{"formula": "a-InGaZnO4 obtained at a quenching rate of 3 K ps⁻¹", "case": "O atom (neighbours Ga at 1.82 Å (which has 4 O), Zn at 2.04 Å (4 O), In at 2.14 Å (6 O), Zn at 2.24 Å (4 O)), sample 3, generated by quenching, no defect introduced, smeared by 1 eV, energy axis anchored to the peak position measured for ZnO", "xc": "r²SCAN with a full core hole", "remark": "not checked against measurements; a learned potential made the glass", "O K-edge absorption cross section at the 1st of 2 peaks [Mb]": 1.39, "X-ray absorption cross-section σ at the 2nd of 2 O K-edge peaks [Mb]": 0.51}